DFT results

The (Ti<sub>Hf</sub> + H<sub>i</sub>) complex in hafnium zirconate (HfZrO<sub>4</sub>) (#7) (polar orthorhombic phase, Hf and Zr in alternate (001) planes, charge -2, spin 1/2, about C1 symmetry, nucleus: O with 1 Hf at 2.02 Å, 1 Ti at 2.12 Å and 1 Zr at 2.13 Å, 2.12 Å from the atom with the most spin) was studied in r2SCAN on HSE06 geometries (remark: in a test radical the isotropic part was over 25% off the all-electron value), where its a<sub>iso</sub>(¹⁷O) equals -0.43 MHz and its anisotropic ¹⁷O hyperfine coupling constant b (A∥ = a + 2b) equals -2.01 MHz.
Ge(111):H with one H on every top-layer Ge atom, after uptake of 0.8 HCl per nm² (1.25 nm² supercell) was studied in HSE06//r2SCAN+rVV10 (remark: a rebuilt layer, which a real surface needn't reach; r2SCAN+rVV10 missed its lab check on level shifts), where its valence band maximum of the slab's upper half relative to vacuum equals -5.26 eV and its E<sub>CBM</sub> − E<sub>vac</sub> for the slab's top half equals -4.06 eV.
The (Ag<sub>Zn</sub> + Mg<sub>Zn</sub>) complex in zinc monoxide (ZnO) (charge 0, spin 1/2, about C1 symmetry, nucleus: O with 1 Mg at 1.92 Å, 2 Zn at 1.97 to 1.99 Å and 1 Ag at 2.09 Å, 2.09 Å from the atom with the most spin) was studied in HSE06, where its a<sub>iso</sub>(¹⁷O) equals -20.7 MHz, its anisotropic ¹⁷O hyperfine coupling constant b (A∥ = a + 2b) equals -24.1 MHz, its ¹⁷O quadrupole coupling constant equals -2.78 MHz, its asymmetry parameter of the electric-field-gradient (EFG) tensor equals 0.82, its net unpaired spin inside the atomic Voronoi polyhedron equals 0.142 electrons and its s-orbital spin population in the atom's PAW sphere equals 0.004 electrons.
Within r2SCAN+rVV10, the band of the rock of CH2 bonded to C and N (mixed with the rock of CH3 bonded to C; the higher in wavenumber of 2 such; one mode per cell) at the reacting site after the step O-SiMe3* + SiH2(NEt2)2 → O-SiH2(NEt2)* + SiMe3(NEt2) (earlier: SiMe3(NMe2) binds at O-H and loses NMe2 as HNMe2) on α-cristobalite SiO<sub>2</sub>(101) slab bearing 4.9 single silanols (≡Si-OH) per square nanometer of surface (1.6 nm² surface cell) (remark: such values missed their lab check in r2SCAN+rVV10; the product may have lower forms) is found to have a harmonic normal-mode frequency of 1220 cm-1.
The reaction AlCl3* + TMEDA(g) → AlCl3(TMEDA)* (TMEDA = tetramethylethylenediamine) at a top Al atom (originally bonded to 3 O) on bare α-Al2O3(0001) (1.37 nm² cell) was studied in RPBE//r2SCAN+rVV10 (remark: not checked against measurements; a state may be metastable), where its reaction energy of ligand uptake equals 1.72 eV.
The band of the rock of CH3 bonded to Si (the 3rd highest in wavenumber of 3 such; one mode per cell) at the reacting site after the step SiMe3(NMe2) → SiMe3* + NMe2* on clean β-Si<sub>3</sub>N<sub>4</sub>(0001) surface (1.5 nm² surface cell) was studied in r2SCAN+rVV10 (remark: such values missed their lab check in r2SCAN+rVV10; the product may have lower forms), where its harmonic normal-mode frequency equals 745 cm-1.
Within HSE06, a Si dangling bond (backed by three O) with added OH near the interface of SiO2 on Si0.75Ge0.25(001) strained to Si (at a depth of 3.6 Å in amorphous SiO<sub>2</sub> from interface 2) (remark: one site in one model; shallow levels aren't counted; a lower structure may be missing) is found to have a charge state stable throughout the band gap of Si<sub>0.75</sub>Ge<sub>0.25</sub> of 0.00 e.
bond scission in CCHC* to give CHC* and a carbon adatom on Ir(211) with a pre-existing oxygen adlayer of 5.5 atoms per nm² (supercell area of 1.09 nm²) was studied in harmonic transition-state theory on rev-vdW-DF2 (remark: this method missed its lab check on clean surfaces' barriers), where its log10 k<sub>f</sub>(200 °C) in s⁻¹ equals -2.0, its log10 k<sub>f</sub>(300 °C) in s⁻¹ equals 0.6, its log10 k<sub>f</sub>(400 °C) in s⁻¹ equals 2.5 and its log10 of the reverse rate coefficient in s⁻¹ per surface site at 300 °C, for unit coverages of the reacting species equals -4.0.
A C atom (bonded to H and 2 C, and to Si of the surface) of intact adsorbed acetylacetone (enol) on clean (11-20) surface of the 4H polytype of SiC (adsorbed at an areal density of 0.93/nm²) was studied in r2SCAN+rVV10 (remark: at best metastable, as a reacted form is lower), where its C–H bond length equals 1.09 Å, its smallest bonded C–C distance equals 1.57 Å, its longest C–C bond equals 1.59 Å, its d(C–Si_surf) equals 1.92 Å and its height above the topmost non-hydrogen atom of the adsorbate-free surface equals 1.4 Å.
A gain peak (mostly the symmetric Sn-H stretch of SnH3 bonded to Si) in the infrared difference spectrum (after less before, reacting groups only, field normal to the surface, 20 cm-1 line width) of the step SnH4(g) → SnH3* + H* (at an adatom and the nearest rest atom (bare Si and bare Si)) on clean Si(111)-2×2 with adatoms (1.5 nm² surface cell) was studied in r2SCAN+rVV10 (remark: not checked against measurements; the product may have lower forms), where its IR intensity gained per cell (single-line equivalent at equal height) equals 41 km/mol.
Within PBEsol ΔSCF on r2SCAN+rVV10 geometries, an N atom (in C4H12HfN2; bonded to 2 C and Hf) of the adsorbed product of the step Hf(NMe2)3* → Hf(NMe2)2* + NMe2* (earlier: Hf(NMe2)4 dissociates at its bond to NMe2) on bare monoclinic-phase HfO<sub>2</sub> (-111) substrate (adsorbed at an areal density of 0.76/nm²) (remark: its lab check passed, but had no case like this; the product may have lower forms) is found to have a binding energy E<sub>b</sub> of the nitrogen 1s level with respect to the vacuum level of the surface without adsorbates (calibrated to one measured line) of 402.96 eV.
The Be<sub>Al</sub> defect in aluminium nitride (AlN) (q = 0, C3v) was studied in r2SCAN, where its average Be–N bond length over 3 bonds to the defect Be equals 1.725 Å and its net spin magnetic moment equals 1 μ_B.
The Cl<sub>i</sub> defect in cubic InAl<sub>3</sub>As<sub>4</sub> (#215) (ordered compound, μ<sub>i</sub> set to the pure elements) was studied in HSE06 (remark: a lower state may be missing; not checked against measurements), where its defect formation enthalpy with the Fermi energy at midgap equals 1.35 eV, its defect charge state q (E<sub>F</sub> at midgap) equals -1 e, its formation energy E<sub>f</sub> of the defect with charge +1 for a Fermi level at the top of the valence band equals 0.53 eV and its formation energy E<sub>f</sub> of the defect with charge -1 for a Fermi level at the top of the valence band equals 2.42 eV.
Within r2SCAN+rVV10//rev-vdW-DF2, the reaction Ni(EtCp)2* → Ni(EtCp)* + (EtCp)* on Al/Ni-terminated NiAl(110) precovered with 11.0 H per nm² (supercell area of 1.64 nm²) (remark: the same calculation in rev-vdW-DF2 missed its lab check on clean surfaces' barriers; the clean surface's value is doubtful) is found to have a coverage-induced shift of the transition-state energy from its clean-surface value, both relative to the gas phase of 0.13 eV.
Within HSE06 ΔSCF on r2SCAN geometries, an O atom (of a hydroxyl; neighbours Ga at 2.00 Å (which has 5 O), Zn at 2.04 Å (4 O), In at 2.35 Å (6 O); H at 0.974 Å; 0.97 Å from the defect) at interstitial H (charge +1; as a hydroxyl; nearest metals Ga at 2.4 Å, In at 2.5 Å, Zn at 2.6 Å, Zn at 2.7 Å and In at 3.2 Å) in a-InGaZnO (In:Ga:Zn = 2:1:3) (remark: a learned potential made the glass; includes a lasting rearrangement of the glass; without the cell's charged background, about 0.2 eV higher per unit of positive charge) is found to have an E<sub>B</sub>(O 1s) − ⟨E<sub>B</sub>(O 1s, defect-free film)⟩ of 1.55 eV.
Within B2GP-PLYP-D3(BJ)//ωB97X-D3(BJ), the gas-phase dissociative ionization e⁻ + BMe2(NiPr2) → BMe(NiPr2)⁺ + CH3 + 2 e⁻ (remark: not checked against measurements) is found to have a thermochemical threshold E<sub>th</sub>(0 K) of 9.27 eV.